Computed values

1. three-step thermal ALD of Ir on the Ir(100) surface with sequential Ir(CH2CHCH2)(CO)3, O3 and H2 exposures, doses: 10 Pa for 2 s then 100 Pa for 10 s then 100 Pa for 10 s, with 5 s purges: a mean-field microkinetic model on RPBE//rev-vdW-DF2 (worse than guessing on published processes) (remark: this model missed its lab check; the precursor already loosens a ligand as it lands; the model has no sink for the precursor's carbon, so any that stays limits growth; etching; that may be false, as this functional puts deposition too far uphill; etching may be this functional's error) net Ir growth per cycle (100 °C) -1500 atoms/nm², net Ir growth per cycle (200 °C) -1.5e+07 atoms/nm², net Ir growth per cycle (300 °C) -1.2e+07 atoms/nm², net Ir growth per cycle (400 °C) -1e+07 atoms/nm²